r2SCAN+rVV10//rev-vdW-DF2 run on the reaction PF2O* → PFO* + F* on Ir(111) (remark: the same calculation in rev-vdW-DF2 missed its lab check) finished: activation energy from the adsorbed reactant = 1.49 eV
binary-encounter-Bethe (BEB) theory on Hartree-Fock orbitals with an ωB97M-V threshold run on gaseous Cl2, name: chlorine (remark: not checked against measurements) finished: total ionisation cross section σ_ion for 100 eV electrons = 6.11 Å², total ionisation cross section σ_ion for 200 eV electrons = 4.73 Å², total ionisation cross section σ_ion for 500 eV electrons = 2.71 Å², total ionisation cross section σ_ion for 1000 eV electrons = 1.63 Å²
transition-state theory on HSE06-D3(BJ)//r2SCAN+rVV10 run on bare Si(100) slab with buckled Si–Si dimers in p(2×2) periodicity, PH3 adsorbed, surface cell area 1.18 nm² (remark: not checked against measurements) finished: Arrhenius activation energy for molecular desorption (250 °C) = 1.29 eV, log10 of the molecular desorption rate constant in s⁻¹ at 150 °C = 0.3, log10 of the molecular desorption rate constant in s⁻¹ at 250 °C = 3.2, log10 of the molecular desorption rate constant in s⁻¹ at 350 °C = 5.2, log10 of the molecular desorption rate constant in s⁻¹ at 450 °C = 6.6
scalar-relativistic r2SCAN run on an isolated pair of neutral Cl atoms, lowest electronic state found finished: ε_HOMO(R = 1 Å) = -4.07 eV, ε_HOMO(R = 1.1 Å) = -4.39 eV, ε_HOMO(R = 1.2 Å) = -4.78 eV, ε_HOMO(R = 1.3 Å) = -5.20 eV, ε_HOMO(R = 1.4 Å) = -5.62 eV, ε_HOMO(R = 1.5 Å) = -6.03 eV
r²SCAN run on amorphous In-Ga-Zn oxide (In:Ga:Zn = 5:1:3), Zn atom (bonded to 4 O; 3.81 Å from the defect) at an O vacancy holding one H (charge +1; as H on metal; the missing O was bonded to 3 In and 1 Ga; nearest metals Ga at 1.8 Å, In at 2.2 Å, In at 2.3 Å, In at 2.3 Å and In at 3.4 Å) (remark: not checked against measurements; a learned potential made the glass; without the cell's charged background, about 0.2 eV higher per unit of positive charge; with the core hole its sign may differ) finished: Zn 1s XPS binding energy shift (initial-state approximation) referenced to the mean of all Zn sites in the defect-free film = 0.00 eV, Zn 1s binding energy shift in the initial-state approximation, relative to the same atom without the defect = -0.02 eV
ωB97M-V//r2SCAN+rVV10 run on Al(NMe2)3 adsorbed on hydroxylated monoclinic HfO2(-111), with 2.3 terminal OH and 2.3 bridging OH per nm², molecular adsorption, coverage 0.76 nm⁻² (remark: not checked against measurements; counts from the monomer, though the vapour can be largely dimers) finished: ΔE_ads (negative means binding) = -3.71 eV
r2SCAN+rVV10 run on half-monolayer (2×1) phase of O in triply coordinated sites on Mo(110), B atom (bonded to 4 H and B; 2.5 Å above the adsorbate-free surface's top heavy atom) of intact adsorbed B2H6, adsorbate coverage of 0.89 per nm² (remark: at best metastable, as a reacted form is lower) finished: shortest B–H bond length = 1.19 Å, d_max(B–H) = 1.32 Å, r(B-B) = 1.73 Å
ωB97X-D3(BJ) run on gaseous ZrF4(AsH3)⁻, doublet, anion of: (arsine)tetrafluorozirconium finished: Zr Hirshfeld charge = 0.53 e, Hirshfeld charge per F atom = -0.35 e, Hirshfeld charge on the arsine ligand = -0.13 e, Hirshfeld spin on Zr = 0.52, Hirshfeld spin population on each F atom = 0.01, Hirshfeld spin population on the arsine ligand = 0.41
PBEsol run on the Σ11 (110) twist grain boundary in fcc Cu (remark: the same calculation in r2SCAN missed its lab check) finished: GBE (grain boundary energy) = 0.991 J/m²
LAK on r2SCAN geometries run on amorphous oxide with a metal composition of In:Ga:Zn = 1:2:1, O atom (bonded to 2 Ga and 1 Zn; 2.94 Å from the defect) at an O vacancy (charge 0; the missing O was bonded to 3 Ga; nearest metals Ga at 1.5 Å, Ga at 1.7 Å, Ga at 2.6 Å, Ga at 3.4 Å and Zn at 3.4 Å) (remark: such values missed their lab check; a learned potential made the glass) finished: C_Q (e²qQ/h) of ¹⁷O = 5.33 MHz
r2SCAN+rVV10//rev-vdW-DF2 run on reaction RuO(tmm)* → RuO* + tmm* on Ru(10-11), tmm: trimethylenemethane (remark: the same calculation in rev-vdW-DF2 missed its lab check; DFT didn't follow the whole path) finished: activation energy from the adsorbed reactant = 0.70 eV
ωB97M-V//ωB97X-D3(BJ) run on dissociation of gas-phase IrHCl⁺ into IrCl⁺ and H (remark: not checked against measurements) finished: fragmentation energy at 0 K = 2.79 eV